DFT results

| formula | space group | case | theory | remark | result |
|---|---|---|---|---|---|
| CuHg2AlTe4 | Pmn2_1, no. 31 | Fe_Cu | HSE06 | - | (+/0) CTL above the VBM 0.89 eV; (+/0) CTL below the CBM 0.12 eV |
| anti-Ruddlesden-Popper Ca4Sb2O | - | v_Sb | DD-RSH-CAM | further charges may be stable | (2+/+) CTL above the VBM 0.71 eV; (2+/+) CTL below the CBM 1.02 eV; (+/0) CTL above the VBM 1.73 eV; (+/0) CTL below the CBM 0.00 eV |
| TlAlGeS3 | P2_1/m, no. 11 | Al_Ge | HSE06 | further charges may be stable | (+/-) CTL above the VBM 0.52 eV; (+/-) CTL below the CBM 0.59 eV |
| RhGeTe3 | R-3, no. 148 | H_i | DD-RSH-CAM | - | (+/0) CTL above the VBM 0.13 eV; (+/0) CTL below the CBM 0.39 eV; (0/-) CTL above the VBM 0.28 eV; (0/-) CTL below the CBM 0.24 eV |